crystal & system & theory & remark & result \\
\hline
a-Ga-Zn-O (cation ratio Ga:Zn = 5:1) & Ga atom (neighbours O at 1.80, 1.84, 1.89 and 1.91 Å; nearest metal Ga at 2.88 Å; 3.98 Å from the defect) at interstitial H (charge 0; as H on metal; nearest metals Zn at 1.9 Å, Ga at 1.9 Å, Ga at 2.2 Å, Ga at 2.9 Å and Zn at 2.9 Å) & LAK on r²SCAN geometries & a learned potential made the glass; this form is never the stable one in HSE06 & net s spin on the atom (in its PAW sphere) 0.002 electrons; net p spin on the atom (in its PAW sphere) 0.005 electrons; net d spin on the atom (in its PAW sphere) 0.003 electrons \\
amorphous Ga2O3 & O atom (neighbours Ga at 1.87 Å (which has 4 O), Ga at 1.87 Å (4 O), Ga at 1.88 Å (3 O); 2.98 Å from the defect) at an O vacancy (charge +1; the missing O was bonded to 3 Ga; nearest metals Ga at 1.9 Å, Ga at 2.2 Å, Ga at 2.3 Å, Ga at 3.3 Å and Ga at 3.4 Å) & LAK on r²SCAN geometries & a learned potential made the glass; this form is never the stable one in HSE06 & net s spin on the atom (in its PAW sphere) 0.008 electrons; net p spin on the atom (in its PAW sphere) 0.059 electrons \\
a-In-Zn-O (cation ratio In:Zn = 1:3) & Zn atom (neighbours O at 1.94, 1.99, 2.01 and 2.09 Å; H at 2.18 Å; nearest metal Zn at 2.69 Å; 2.18 Å from the defect) at interstitial H (charge 0; as H on metal; nearest metals Zn at 1.9 Å, Zn at 2.2 Å, Zn at 2.7 Å, Zn at 2.7 Å and Zn at 2.9 Å) & LAK on r²SCAN geometries & a learned potential made the glass; this form is never the stable one in HSE06 & net s spin on the atom (in its PAW sphere) -0.006 electrons; net p spin on the atom (in its PAW sphere) -0.005 electrons; net d spin on the atom (in its PAW sphere) 0.013 electrons \\
amorphous In-Ga-Zn-O (In:Ga:Zn = 1:3:6) & O atom (neighbours Ga at 1.85 Å (which has 3 O), Ga at 1.86 Å (4 O), Zn at 2.08 Å (4 O); 2.98 Å from the defect) at an O vacancy (charge +1; the missing O was bonded to 2 Ga and 2 Zn; nearest metals Ga at 1.9 Å, Zn at 2.4 Å, Zn at 2.4 Å, Ga at 2.7 Å and Ga at 3.5 Å) & r²SCAN & a learned potential made the glass; this form is never the stable one in HSE06 & net s spin on the atom (in its PAW sphere) 0.006 electrons; net p spin on the atom (in its PAW sphere) 0.059 electrons \\
amorphous InGaZnO4 of low density (5.24 g/cm³) & In atom (neighbours O at 2.10, 2.11, 2.12, 2.18 and 2.37 Å; nearest metal Zn at 3.05 Å; 5.3 Å from the defect) at an O vacancy (charge +1; the missing O was bonded to 3 In and 1 Zn; nearest metals In at 1.6 Å, In at 2.0 Å, In at 2.8 Å, Zn at 2.8 Å and Zn at 3.3 Å) & LAK on r²SCAN geometries & a learned potential made the glass; this form is never the stable one in HSE06 & net s spin on the atom (in its PAW sphere) 0.002 electrons; net p spin on the atom (in its PAW sphere) 0.003 electrons; net d spin on the atom (in its PAW sphere) 0.001 electrons \\
a-In-Ga-O (cation ratio In:Ga = 1:5) & In atom (neighbours O at 2.06, 2.09, 2.14, 2.19, 2.34 and 2.45 Å; nearest metal Ga at 3.17 Å; 5.13 Å from the defect) at an O vacancy (charge +1; the missing O was bonded to 3 Ga; nearest metals Ga at 1.7 Å, Ga at 1.9 Å, Ga at 2.2 Å, Ga at 3.4 Å and Ga at 3.5 Å) & LAK on r²SCAN geometries & a learned potential made the glass; this form is never the stable one in HSE06 & net s spin on the atom (in its PAW sphere) 0.003 electrons; net p spin on the atom (in its PAW sphere) 0.001 electrons; net d spin on the atom (in its PAW sphere) 0.000 electrons \\
amorphous In-Ga-Zn oxide (In:Ga:Zn = 1:1:2) & O atom (neighbours Zn at 2.01 Å (which has 4 O), Zn at 2.07 Å (4 O), In at 2.10 Å (4 O), In at 2.11 Å (5 O); 3.06 Å from the defect) at an O vacancy (charge +1; the missing O was bonded to 1 In and 3 Zn; nearest metals Zn at 1.9 Å, In at 1.9 Å, Zn at 2.3 Å, Zn at 2.5 Å and Zn at 3.5 Å) & LAK on r²SCAN geometries & a learned potential made the glass; this form is never the stable one in HSE06 & net s spin on the atom (in its PAW sphere) 0.006 electrons; net p spin on the atom (in its PAW sphere) 0.075 electrons \\
amorphous In-Ga-Zn-O (In:Ga:Zn = 4:2:3) & In atom (neighbours O at 2.15, 2.15, 2.19, 2.23, 2.25 and 2.27 Å; nearest metal Zn at 3.03 Å; 4.32 Å from the defect) at an O vacancy (charge +1; the missing O was bonded to 1 In, 1 Ga and 1 Zn; nearest metals In at 1.5 Å, Zn at 2.1 Å, Zn at 2.8 Å, Ga at 3.2 Å and Ga at 3.4 Å) & LAK on r²SCAN geometries & a learned potential made the glass; this form is never the stable one in HSE06 & net s spin on the atom (in its PAW sphere) 0.002 electrons; net p spin on the atom (in its PAW sphere) -0.001 electrons; net d spin on the atom (in its PAW sphere) 0.001 electrons \\
amorphous Ga-Zn oxide (Ga:Zn = 1:2) & Zn atom (neighbours O at 1.87, 1.89 and 1.97 Å; nearest metal Zn at 2.87 Å; 1.81 Å from the defect) at an O vacancy (charge +1; the missing O was bonded to 1 Ga and 3 Zn; nearest metals Ga at 1.7 Å, Zn at 1.8 Å, Zn at 2.6 Å, Zn at 2.6 Å and Zn at 3.5 Å) & r²SCAN & a learned potential made the glass; this form is never the stable one in HSE06 & net s spin on the atom (in its PAW sphere) 0.009 electrons; net p spin on the atom (in its PAW sphere) 0.026 electrons; net d spin on the atom (in its PAW sphere) 0.021 electrons \\
amorphous In-Ga-Zn oxide (In:Ga:Zn = 1:3:2) & Ga atom (neighbours O at 1.80, 1.84 and 1.84 Å; nearest metal Ga at 3.01 Å; 1.86 Å from the defect) with the most spin in its sphere at an O vacancy (charge +1; the missing O was bonded to 1 In and 2 Ga; nearest metals Ga at 1.8 Å, Ga at 1.9 Å, In at 2.7 Å, Zn at 3.4 Å and In at 3.5 Å) & HSE06 on r²SCAN geometries & a learned potential made the glass; this form is never the stable one in HSE06 & net s spin on the atom (in its PAW sphere) 0.045 electrons; net p spin on the atom (in its PAW sphere) 0.076 electrons; net d spin on the atom (in its PAW sphere) 0.013 electrons \\
amorphous In-Ga-Zn-O (In:Ga:Zn = 3:1:2) & Ga atom (neighbours O at 1.80, 1.87 and 1.88 Å; H at 1.67 Å; nearest metal Zn at 3.04 Å; 1.67 Å from the defect) at an O vacancy holding one H (charge 0; as H on metal; the missing O was bonded to 3 In and 1 Ga; nearest metals In at 2.0 Å, Ga at 2.1 Å, In at 2.2 Å, In at 2.3 Å and Zn at 3.2 Å) & r²SCAN & a learned potential made the glass; it may ionize in a larger cell; this form is never the stable one in HSE06 & net s spin on the atom (in its PAW sphere) 0.011 electrons; net p spin on the atom (in its PAW sphere) 0.022 electrons; net d spin on the atom (in its PAW sphere) 0.005 electrons \\
amorphous In-Ga-Zn-O (In:Ga:Zn = 2:1:2) & Zn atom (neighbours O at 1.97, 1.97, 1.98 and 2.03 Å; nearest metal Ga at 2.91 Å; 4.94 Å from the defect) at an O vacancy (charge +1; the missing O was bonded to 1 In, 1 Ga and 1 Zn; nearest metals Ga at 1.8 Å, Zn at 1.9 Å, In at 2.4 Å, Zn at 3.3 Å and Zn at 3.4 Å) & r²SCAN & a learned potential made the glass; this form is never the stable one in HSE06 & net s spin on the atom (in its PAW sphere) 0.004 electrons; net p spin on the atom (in its PAW sphere) 0.003 electrons; net d spin on the atom (in its PAW sphere) 0.003 electrons \\
a-Ga-Zn-O (cation ratio Ga:Zn = 1:1) & Ga atom (neighbours O at 1.84, 1.90 and 1.91 Å; nearest metal Zn at 2.74 Å; 1.82 Å from the defect) with the most spin in its sphere at an O vacancy (charge +1; the missing O was bonded to 2 Ga and 1 Zn; nearest metals Zn at 1.5 Å, Ga at 1.8 Å, Ga at 3.0 Å, Ga at 3.1 Å and Ga at 3.3 Å) & r²SCAN & a learned potential made the glass; this form is never the stable one in HSE06 & net s spin on the atom (in its PAW sphere) 0.113 electrons; net p spin on the atom (in its PAW sphere) 0.099 electrons; net d spin on the atom (in its PAW sphere) 0.004 electrons \\
amorphous In-Ga-Zn-O (In:Ga:Zn = 5:1:6) & In atom (neighbours O at 2.08, 2.11, 2.12, 2.13 and 2.19 Å; nearest metal Ga at 3.07 Å; 4.79 Å from the defect) at an O vacancy (charge +1; the missing O was bonded to 2 In and 1 Ga; nearest metals Ga at 1.6 Å, In at 2.0 Å, Zn at 3.2 Å, Zn at 3.3 Å and In at 3.3 Å) & r²SCAN & a learned potential made the glass; this form is never the stable one in HSE06 & net s spin on the atom (in its PAW sphere) 0.001 electrons; net p spin on the atom (in its PAW sphere) 0.001 electrons; net d spin on the atom (in its PAW sphere) 0.001 electrons \\
amorphous Ga-Zn oxide (Ga:Zn = 1:5) & O atom (neighbours Zn at 1.96 Å (which has 4 O), Zn at 1.97 Å (4 O), Zn at 2.03 Å (3 O), Zn at 2.07 Å (4 O); 5.45 Å from the defect) at an O vacancy holding one H (charge 0; as H on metal; the missing O was bonded to 1 Ga and 2 Zn; nearest metals Ga at 1.6 Å, Zn at 2.1 Å, Zn at 2.9 Å, Zn at 3.1 Å and Zn at 3.5 Å) & HSE06 on r²SCAN geometries & a learned potential made the glass; this form is never the stable one in HSE06 & net s spin on the atom (in its PAW sphere) 0.006 electrons; net p spin on the atom (in its PAW sphere) 0.041 electrons \\
amorphous In-Ga-Zn oxide (In:Ga:Zn = 2:1:1) & In atom (neighbours O at 2.05, 2.05, 2.15, 2.16 and 2.29 Å; nearest metal Zn at 2.98 Å; 5.14 Å from the defect) at an O vacancy (charge +1; the missing O was bonded to 2 In and 1 Ga; nearest metals Ga at 1.8 Å, In at 2.1 Å, In at 2.4 Å, In at 2.8 Å and Ga at 3.4 Å) & LAK on r²SCAN geometries & a learned potential made the glass; this form is never the stable one in HSE06 & net s spin on the atom (in its PAW sphere) 0.002 electrons; net p spin on the atom (in its PAW sphere) 0.002 electrons; net d spin on the atom (in its PAW sphere) 0.000 electrons \\